At the HSE06 (partly with r²SCAN force constants) + T-matrix and Boltzmann transport level, interstitial Fe in beta-Ga2O3 (C2/m) (charge +3, 5 unpaired electrons, no free-carrier scattering, 1e20 defects/cm³) (remark: the same calculation in r2SCAN missed its lab check on dopants that give free carriers; the defect's scattering is probably a little low; leaves out scattering by the defect's spin or reorientation; rough, as a distortion around the defect is nearly unstable) shows an average phonon-defect scattering rate at 1.5 THz due to force-constant changes only of 44 ns⁻¹, an average phonon-defect scattering rate at 2 THz due to force-constant changes only of 190 ns⁻¹, an average phonon-defect scattering rate at 3 THz due to force-constant changes only of 220 ns⁻¹, an average phonon-defect scattering rate at 4 THz due to force-constant changes only of 170 ns⁻¹ and an average phonon-defect scattering rate at 6 THz due to force-constant changes only of 190 ns⁻¹.
According to r²SCAN + T-matrix and Boltzmann transport, Er on C's site in C (Fd-3m) (charge +1, no free-carrier scattering, 1e20 defects/cm³) (remark: this method missed its lab check on dopants that give free carriers; rough, as its electronic state depends on the k-points; its structure depends on the supercell's size) has an average phonon-defect scattering rate at 4 THz due to force-constant changes only of 9.0 ns⁻¹, an average phonon-defect scattering rate at 6 THz due to force-constant changes only of 130 ns⁻¹, an average phonon-defect scattering rate at 8 THz due to force-constant changes only of 500 ns⁻¹, an average phonon-defect scattering rate at 12 THz due to force-constant changes only of 180 ns⁻¹, an average phonon-defect scattering rate at 16 THz due to force-constant changes only of 220 ns⁻¹ and an average phonon-defect scattering rate at 24 THz due to force-constant changes only of 160 ns⁻¹.
According to r²SCAN + T-matrix and Boltzmann transport, carbon substituting for oxygen in alpha-alumina (neutral defect with 2 unpaired electrons, concentration 1 × 10²⁰ cm⁻³) (remark: this method missed its lab check; leaves out scattering by the defect's spin or reorientation) has an average phonon-defect scattering rate at 2 THz due to force-constant changes only of 0.11 ns⁻¹, an average phonon-defect scattering rate at 3 THz due to force-constant changes only of 0.63 ns⁻¹, an average phonon-defect scattering rate at 4 THz due to force-constant changes only of 2.2 ns⁻¹, an average phonon-defect scattering rate at 6 THz due to force-constant changes only of 20 ns⁻¹, an average phonon-defect scattering rate at 8 THz due to force-constant changes only of 58 ns⁻¹ and an average phonon-defect scattering rate at 12 THz due to force-constant changes only of 80 ns⁻¹.
According to HSE06 (partly with r²SCAN force constants) + T-matrix and Boltzmann transport, phosphorus in an interstitial position in cubic boron arsenide (N_defect = 1e20 cm^-3, charge state +1, free-carrier scattering omitted) (remark: the same calculation in r2SCAN missed its lab check on dopants that give free carriers; from a small supercell, whose images affect the defect strongly) has an average phonon-defect scattering rate at 1.5 THz due to force-constant changes only of 27 ns⁻¹, an average phonon-defect scattering rate at 2 THz due to force-constant changes only of 270 ns⁻¹, an average phonon-defect scattering rate at 3 THz due to force-constant changes only of 70 ns⁻¹, an average phonon-defect scattering rate at 4 THz due to force-constant changes only of 76 ns⁻¹, an average phonon-defect scattering rate at 6 THz due to force-constant changes only of 81 ns⁻¹ and an average phonon-defect scattering rate at 8 THz due to force-constant changes only of 76 ns⁻¹.
According to r²SCAN + T-matrix and Boltzmann transport, carbon substituting for oxygen in monoclinic zirconia (P2_1/c) (1×10²⁰ defects per cm³ on 3-coordinated O sites, each of charge -2, excluding phonon scattering by free carriers) (remark: this method missed its lab check on dopants that give free carriers; the defect's scattering is probably a little low; the host's anharmonic force constants fit less well than usual) has an average phonon-defect scattering rate at 1.5 THz due to force-constant changes only of 2.6 ns⁻¹, an average phonon-defect scattering rate at 2 THz due to force-constant changes only of 9.8 ns⁻¹, an average phonon-defect scattering rate at 3 THz due to force-constant changes only of 81 ns⁻¹, an average phonon-defect scattering rate at 4 THz due to force-constant changes only of 83 ns⁻¹, an average phonon-defect scattering rate at 6 THz due to force-constant changes only of 62 ns⁻¹ and an average phonon-defect scattering rate at 8 THz due to force-constant changes only of 79 ns⁻¹.
According to HSE06 (partly with r²SCAN force constants) + T-matrix and Boltzmann transport, nitrogen in an interstitial position in zincblende boron phosphide (N_defect = 1e20 cm^-3, charge state -1, free-carrier scattering omitted) (remark: the same calculation in r2SCAN missed its lab check on dopants that give free carriers; from a small supercell, whose images affect the defect strongly; rough, as an atom is too loosely held to be harmonic) has an average phonon-defect scattering rate at 1.5 THz due to force-constant changes only of 0.026 ns⁻¹, an average phonon-defect scattering rate at 2 THz due to force-constant changes only of 0.10 ns⁻¹, an average phonon-defect scattering rate at 3 THz due to force-constant changes only of 1.4 ns⁻¹, an average phonon-defect scattering rate at 4 THz due to force-constant changes only of 120 ns⁻¹, an average phonon-defect scattering rate at 6 THz due to force-constant changes only of 32 ns⁻¹ and an average phonon-defect scattering rate at 8 THz due to force-constant changes only of 76 ns⁻¹.
At the r²SCAN + T-matrix and Boltzmann transport level, Ge on Zn's site in ZnInGaO4 (R3m) (ordered model, charge +2, no free-carrier scattering, 1e20 defects/cm³) (remark: this method missed its lab check on dopants that give free carriers; the defect's scattering is probably a little low; the real, disordered material conducts heat much less well) shows an average phonon-defect scattering rate at 0.5 THz due to force-constant changes only of 0.020 ns⁻¹, an average phonon-defect scattering rate at 1 THz due to force-constant changes only of 0.48 ns⁻¹ and an average phonon-defect scattering rate at 1.5 THz due to force-constant changes only of 4.1 ns⁻¹.
According to HSE06 (partly with r²SCAN force constants) + T-matrix and Boltzmann transport, Mn on Si's site in 3C-SiC (F-43m) (neutral, 3 unpaired electrons, 1e20 defects/cm³) (remark: the same calculation in r2SCAN missed its lab check; leaves out scattering by the defect's spin or reorientation; rough, as its electronic state depends on the k-points; rough, as a distortion around the defect is nearly unstable) has an average phonon-defect scattering rate at 2 THz due to force-constant changes only of 2900 ns⁻¹, an average phonon-defect scattering rate at 3 THz due to force-constant changes only of 390 ns⁻¹, an average phonon-defect scattering rate at 4 THz due to force-constant changes only of 220 ns⁻¹, an average phonon-defect scattering rate at 6 THz due to force-constant changes only of 150 ns⁻¹, an average phonon-defect scattering rate at 8 THz due to force-constant changes only of 150 ns⁻¹ and an average phonon-defect scattering rate at 12 THz due to force-constant changes only of 68 ns⁻¹.